Simulation summary

[r²SCAN+D3(BJ)] trigonal HfSTe [P-3m1], I substitutional on Te, 1/8 substitution: lattice constant a = 3.773 Å, lattice constant c = 12.77 Å, mean distance from the doped site to its 3 nearest neighbours = 2.921 Å, change in volume per atom = 0.188 %
[r2SCAN] ReAgF6 [R-3], Fe substituting for Re, 1 in 4: lattice constant a = 5.208 Å, lattice constant c = 15.10 Å, mean distance from the doped site to its 6 nearest neighbours = 1.905 Å, change in volume per atom = -2.176 %